{"formula": "the gas-phase dissociation hfac → CF3CCHC(O)CF3 + O", "case": "parent molecule: the neutral radical of the hexafluoroacetylacetonato ligand", "xc": "B2GP-PLYP-D3(BJ)//ωB97X-D3(BJ)", "remark": "not checked against measurements", "bond strength (BDE, 0 K) [eV]": 5.21}
{"formula": "bond scission in a free MoBr(CO)4 molecule to form MoBr(CO)3 and CO", "xc": "PBE0-D3(BJ)//ωB97X-D3(BJ)", "remark": "not checked against measurements", "bond strength (BDE, 0 K) [eV]": 1.17}
{"formula": "gas-phase dissociation TaEtCl4 → TaCl4 + C2H5", "xc": "ωB97M-V//ωB97X-D3(BJ)", "remark": "not checked against measurements", "bond strength (BDE, 0 K) [eV]": 2.16}
{"formula": "gas-phase dissociation SnMe2(iPr) → SnMe(iPr) + CH3", "xc": "r²SCAN-D4//ωB97X-D3(BJ)", "remark": "not checked against measurements", "bond strength (BDE, 0 K) [eV]": 1.68}
{"formula": "gas-phase dissociation iPr → C3H6 + H", "case": "parent molecule: isopropyl radical", "xc": "PBE0-D3(BJ)//ωB97X-D3(BJ)", "remark": "not checked against measurements", "bond strength (BDE, 0 K) [eV]": 1.66}
{"formula": "the gas-phase dissociation HfCp(NH2) → HfCp + NH2", "xc": "B2GP-PLYP-D3(BJ)//ωB97X-D3(BJ)", "remark": "not checked against measurements; spin-contaminated", "bond strength (BDE, 0 K) [eV]": 4.53}
{"formula": "removal of one bromine atom from an isolated SiFBr2 molecule to leave SiFBr", "xc": "r²SCAN-D4//ωB97X-D3(BJ)", "remark": "not checked against measurements", "bond strength (BDE, 0 K) [eV]": 2.42}
{"formula": "the gas-phase dissociation HfMeF3 → HfF3 + CH3", "xc": "ωB97M-V//ωB97X-D3(BJ)", "remark": "not checked against measurements", "bond strength (BDE, 0 K) [eV]": 3.50}
{"formula": "gas-phase dissociation Fe(iPr-amd) → Fe + iPr-amd", "case": "iPr-amd: N,N'-diisopropylacetamidinato", "xc": "PBE0-D3(BJ)//ωB97X-D3(BJ)", "remark": "not checked against measurements; a ground state's spin is unsure", "bond strength (BDE, 0 K) [eV]": 2.93}
{"formula": "gas-phase dissociation MoO(OEt) → MoO + OEt", "xc": "CCSD(T)//ωB97X-D3(BJ)", "remark": "not checked against measurements; some of this molecule's thresholds have a large triples correction; a structure keeps a stray imaginary mode", "bond strength (BDE, 0 K) [eV]": 4.63}
{"formula": "gas-phase dissociation PMe → P + CH3", "xc": "r²SCAN-D4//ωB97X-D3(BJ)", "remark": "not checked against measurements", "bond strength (BDE, 0 K) [eV]": 2.68}
{"formula": "the gas-phase dissociation GaF3(py) → GaF2(py) + F", "case": "py: pyridine", "xc": "B2GP-PLYP-D3(BJ)//ωB97X-D3(BJ)", "remark": "not checked against measurements", "bond strength (BDE, 0 K) [eV]": 5.70}
{"formula": "the gas-phase dissociation AlBr3(NHMe2) → AlBr3 + HNMe2", "xc": "ωB97M-V//ωB97X-D3(BJ)", "remark": "not checked against measurements", "bond strength (BDE, 0 K) [eV]": 1.83}
{"formula": "bond scission in a free GaH(NH2) molecule to form GaH and NH2", "xc": "r²SCAN-D4//ωB97X-D3(BJ)", "remark": "not checked against measurements", "bond strength (BDE, 0 K) [eV]": 2.27}
{"formula": "the gas-phase dissociation CHClBr2 → CClBr2 + H", "xc": "r²SCAN-D4//ωB97X-D3(BJ)", "remark": "not checked against measurements", "bond strength (BDE, 0 K) [eV]": 3.71}
{"formula": "bond scission in a free W(OH)3 molecule to form W(OH)2 and OH", "xc": "B2GP-PLYP-D3(BJ)//ωB97X-D3(BJ)", "remark": "not checked against measurements; a ground state's spin is unsure", "bond strength (BDE, 0 K) [eV]": 4.20}